Calculated properties

Within DFT-HSE06, the complex formed by a Cl-for-O substitution and a Li-for-Ga substitution in β-gallia in C2/m, #12 (charge +1, spin 1, on the Ga site with 4 O at a mean 1.84 Å and the O site with 3 Ga at a mean 1.91 Å, about Cs symmetry, nucleus: O with 3 Ga at 1.86 to 2.04 Å, 2.4 Å from the atom with the most spin, mean of 2 alike) is found to have a net p spin on the atom (in its PAW sphere) of 0.157 electrons. The complex formed by a Hf-for-Zr substitution and a Ti-for-Zr substitution in monoclinic zirconium oxide (charge -2, spin 1, about C1 symmetry, nucleus: O with 3 Zr at 2.11 to 2.20 Å and 1 Ti at 2.26 Å, 2.26 Å from the atom with the most spin) was studied in DFT-HSE06, where its net p spin on the atom (in its PAW sphere) equals 0.003 electrons.